Simulation summary

hydroxylated m-ZrO2(-111) slab with 4.5 bridge-bonded OH per nm² of surface, C atom (bonded to 2 H, C and S) of intact adsorbed HexSH, at a coverage of 0.75/nm² by r2SCAN+rVV10 (remark: at best metastable, as a reacted form is lower) -> internuclear distance of the carbon-hydrogen bond 1.09 Å, length of the C–C bond 1.52 Å, internuclear distance of the carbon-sulfur bond 1.83 Å, vertical offset Δz from the highest non-H atom of the pre-adsorption surface 1.9 Å
amorphous SiO2 with 4.1 F atoms/nm², C atom (bonded to 3 H and O; one of 4 alike) of intact adsorbed Hf(OMe)4, at a coverage of 0.69/nm² by r2SCAN+rVV10 (remark: one small patch, and a learned potential made the glass; the surface is metastable, as it has a lower form; at best metastable, as a reacted form is lower) -> internuclear distance of the carbon-hydrogen bond 1.09 Å, internuclear distance of the carbon-oxygen bond 1.40 Å, vertical offset Δz from the highest non-H atom of the pre-adsorption surface 1.5 Å
Cu(111) (clean surface), C atom (bonded to H and 2 C, and to Cu of the surface; one of 3 alike) of intact adsorbed (1,3-cyclohexadiene)(methylcyclopentadienyl)iridium, at a coverage of 0.67/nm² by r2SCAN+rVV10 (remark: partly dissociated, with a bond stretched by over 18%) -> internuclear distance of the carbon-hydrogen bond 1.08 Å, shortest C-C bond distance 1.39 Å, longest C–C bond length 1.48 Å, adsorbate–substrate bond distance d(C–Cu) 2.29 Å, vertical offset Δz from the highest non-H atom of the pre-adsorption surface 2.4 Å
amorphous Al2O3 with 7.2 F atoms/nm², C atom (bonded to 3 H and C; one of 2 alike) of intact adsorbed AlMe2(OiPr), at a coverage of 0.90/nm² by r2SCAN+rVV10 (remark: one small patch, and a learned potential made the glass; the surface is metastable, as it has a lower form; a bond of the surface opens) -> internuclear distance of the carbon-hydrogen bond 1.09 Å, length of the C–C bond 1.51 Å, vertical offset Δz from the highest non-H atom of the pre-adsorption surface 1.3 Å